{"compound": "Hf4TiN4", "space_group": "I4/m, #87", "method": "BEEF-vdW", "formation energy per atom [eV per atom]": -1.5}
{"compound": "Rb6H4ClF", "space_group": "C2/m, #12", "method": "r2SCAN+D3(BJ)", "formation energy per atom [eV per atom]": -1.0}
{"compound": "La6In2N", "space_group": "Fm-3m, #225", "method": "HSE06 hybrid DFT", "remark": "doubtful: it includes the strain energy of another functional's geometry", "formation energy per atom [eV per atom]": -0.7}
{"compound": "Ti3P", "space_group": "I-4", "method": "r2SCAN meta-GGA", "formation energy per atom [eV per atom]": -0.9}